Formula, Symmetry, Case, Functional, Remark, Formation enthalpy [eV]
ordered Sc0.625In0.25Ga0.125N, "Cm, No. 8", "neutral V_In center (site 2 of 2), 32-atom simulation cell, with respect to the elemental phases", LDA, doubtful: it includes the strain energy of another functional's geometry, 5.50